DFT results

SrLu2HfO6 (strontium lutetium hafnium oxide) [R-3] by HSE06 → energy of formation -3.5 eV per atom
UPdGe [P-62m] by r²SCAN → energy of formation -0.5 eV per atom
Y4PdAl3 [Pmm2] by PET-OMat-S (machine-learned potential) → energy of formation -0.5 eV per atom
FeGeAl [I4mm] by PET-OMat-S (machine-learned potential) → energy of formation -0.2 eV per atom
WTiCrC3 (tungsten titanium chromium carbide) [P-6m2], P-6m2 chemical order, 0% hetero-pairs by r²SCAN → energy of formation -0.1 eV per atom
Zr4C3O [R-3m] by vdW-DF-C09 (remark: doubtful: it includes the strain energy of another functional's geometry) → energy of formation -1.5 eV per atom
Zn2SnSiO6 [R3] by PBEsol → energy of formation -1.9 eV per atom
HgTe (mercury telluride) [P6_3/mmc] by RPA@r²SCAN (remark: doubtful: it includes the strain energy of another functional's geometry) → energy of formation 0.0 eV per atom [experiment: HgTe (F-43m): formation enthalpy = -33.9 kJ/mol (298 K)]